## transition state in the aqueous cleavage of the Si-C bond of Si(OH)3-CH3 (a cluster model of a low-k organosilicate) by water, 4 further explicit waters, in pure water, direct path with no adduct; at this point: Si-O forms, Si-C breaks and 2 H transfers
ωB97M-V/SMD//B3LYP-D4 results
Wiberg bond order (WBO) of the silicon–carbon bond to the leaving group: 0.24
IAO partial charge of the central Si: 1.88 e
leaving-carbon IAO charge: -1.00 e
Wiberg bond order of the Si–O bond being formed: 0.61